tetragonal AgMnOTe (space group P4/nmm, tetragonal) by r2SCAN => average volume of silver atoms by Bader partitioning 21.7 Å^3, average volume of manganese atoms by Bader partitioning 11.2 Å^3, average volume of oxygen atoms by Bader partitioning 14.3 Å^3, average volume of tellurium atoms by Bader partitioning 32.3 Å^3
orthorhombic Ti3Ta2Nb7 (space group Immm, orthorhombic) by r2SCAN => N(E_F) 1.47 per eV per atom
monoclinic Fr3Fe2Cl8 (space group C2/m, monoclinic) by r²SCAN+U+rVV10 => C44 4.1 GPa, C55 4.3 GPa, C66 7.7 GPa, C15 -0.4 GPa, C25 0.9 GPa, C35 0.6 GPa
orthorhombic Sr7Ge3N2 (space group Cmmm, orthorhombic) by r2SCAN => bare intraband plasma frequency ħω_p 1.66 eV, lowest of the three principal unscreened plasma energies 0.54 eV, position of the lowest plasmon resonance 7.09 eV, fraction of incident sunlight absorbed by an opaque specimen 64 %, fraction of daylight transmitted by a 10-nm-thick film 40 %, hyperbolic bandwidth 0.16 eV
triclinic Ag3(PO4)2 (space group P1, triclinic) by HSE06 => max abs(m) in Ag atomic spheres 0.49 Bohr magnetons, max abs(m) in O atomic spheres 0.14 Bohr magnetons
hexagonal Ca6PtP2 (space group P-62m, hexagonal) by r²SCAN+rVV10 => average volume of calcium atoms by Bader partitioning 15.6 Å^3, average volume of platinum atoms by Bader partitioning 52.4 Å^3, average volume of phosphorus atoms by Bader partitioning 40.8 Å^3
cubic KLi4Cu3Cl12 (space group Im-3, cubic) by r2SCAN => computed band gap of the insulating spin channel 1.41 eV
monoclinic Fe15O16 (space group C2/m, monoclinic) by r²SCAN+U => formation energy from the elements -1.43 eV atom⁻¹
cubic Rh2CdIn (space group Fm-3m, cubic) by r2SCAN => formation energy from the elements -0.39 eV atom⁻¹
cubic La4Pd12In (space group Im-3m, cubic) by r2SCAN => atomic volume 19.3 Å3/atom
tetragonal ordered SrPt2Ge0.5Si1.5 (space group P-4m2, tetragonal) by r2SCAN => formation energy from the elements -0.94 eV atom⁻¹
Y4Pd12P (space group Im-3m) by r2SCAN => C_abs/V of a small sphere in water (400–700 nm) 13 μm²/μm³, C_abs/V of a small sphere in water (700–1350 nm) 5.3 μm²/μm³
triclinic C17H14N2O2 (space group P-1, triclinic) by r²SCAN+SOC => SOC-induced valence-band spin splitting 0.00 meV, linear-in-k valence-band spin-splitting parameter 0.00 eV Å, conduction-band spin splitting 0.00 meV, SOC-induced spin-splitting parameter α (conduction band) 0.00 eV Å
Ba2Ca3Pd2 (space group C2/m) by r2SCAN => shortest Ca–Pd bond length 2.95 Å, shortest Ba–Pd bond length 3.23 Å
Mg3Ag2Al7 (space group R-3m) by r2SCAN => formation energy from the elements 0.00 eV atom⁻¹
C7H6BNO2 (space group Fdd2) by HSE06 => computed lowest direct bandgap 4.52 eV, computed band-gap energy (incl. SOC) 4.50 eV
monoclinic Rb3BAs2 (space group C2/c, monoclinic) by r²SCAN+rVV10 => Rb 4p orbital occupancy per atom 6.0, centre of gravity of the occupied Rb 4p states with respect to the top of the valence band -11.70 eV, B 2p orbital occupancy per atom 2.5, As 4s orbital occupancy per atom 1.6, centre of gravity of the occupied As 4s states with respect to the top of the valence band -9.47 eV, As 4p orbital occupancy per atom 4.1
rhombohedral Y3Rh7Cu2 (space group R-3m, rhombohedral) by r2SCAN => Y 4d orbital occupancy per atom 2.0, centroid of the occupied Y 4d PDOS (E_F = 0) -2.57 eV, Rh 4d orbital occupancy per atom 8.3, centroid of the occupied Rh 4d PDOS (E_F = 0) -2.56 eV, Cu 3d orbital occupancy per atom 9.7, centroid of the occupied Cu 3d PDOS (E_F = 0) -2.95 eV
monoclinic CeMoO4Br (space group Pc, monoclinic) by r²SCAN+U => average Bader charge of Ce 2.22 e, average Bader charge of Mo 2.83 e, average Bader charge of O -1.09 e, average Bader charge of Br -0.70 e
tetragonal WMnNi6 (space group P4/mmm, tetragonal) by r2SCAN => nearest-neighbour spacing d(Ni–Ni) 2.51 Å, shortest W–Ni bond length 2.51 Å, shortest Mn–Ni bond length 2.53 Å
Cs4AtCl3 (space group Cmmm) by r²SCAN+rVV10 => m_e* along a 0.38 m0, b-axis electron effective mass 0.39 m0, electron m* (∥ c) 0.39 m0
rhombohedral CaScIn4O8 (space group R3m, rhombohedral) by r2SCAN => wavelength at the reflectance minimum 650 nm, reflectivity at the bottom of the spectral dip 4 %
monoclinic Ag2RuO2F4 (space group C2/m, monoclinic) by r²SCAN+rVV10 => rate of change of the band gap with pressure -0.7 meV/GPa, computed hydrostatic deformation potential of the gap (dE_g/dlnV) 0.02 eV, computed hydrostatic deformation potential of the lowest direct gap (dE/d ln V) 0.27 eV, modulus of hydrostatic compression 25.9 GPa
orthorhombic CsMgZn3P3 (space group Pmm2, orthorhombic) by r²SCAN+SOC => r2SCAN-calculated gap including spin-orbit effects 0.82 eV
monoclinic Ca2(BO3)Cl (space group P21/c, monoclinic) by r2SCAN => computed lowest direct bandgap 5.47 eV
Rb3Sc2TiTe6 (space group C2/m) by r²SCAN+rVV10 => b-axis electron effective mass 2.0 m0, electron effective mass along a direction 3° from [100] 2.4 m0, electron mass 3° off the ab-plane normal 7.8 m0
ZnFeO3 (space group P-1) by r²SCAN+U => average Bader charge of Zn 1.41 e, average Bader charge of Fe 1.96 e, average Bader charge of O -1.12 e
triclinic C16H8Cl2Cu2N4O2 (space group P-1, triclinic) by r²SCAN+rVV10 => C44 16.5 GPa, C55 10.7 GPa, C66 7.9 GPa, C14 2.3 GPa, C15 1.2 GPa, C16 0.1 GPa
CaPd10P3 (space group Fm-3m) by r2SCAN => average volume of calcium atoms by Bader partitioning 12.6 Å^3, average volume of palladium atoms by Bader partitioning 17.1 Å^3, average volume of phosphorus atoms by Bader partitioning 12.4 Å^3
tetragonal Ti2FeIn (space group P4/mmm, tetragonal) by r2SCAN => N(E_F) 0.57 per eV per atom
monoclinic Sr2PtP (space group P21/m, monoclinic) by r²SCAN+rVV10 => average Bader charge of Sr 1.33 e, average Bader charge of Pt -1.45 e, average Bader charge of P -1.21 e
trigonal Tl3Mn2GeCl9 (space group P-3m1, trigonal) by r²SCAN+U+rVV10 => separation of the two highest valence bands in the VBM spin channel 1.04 eV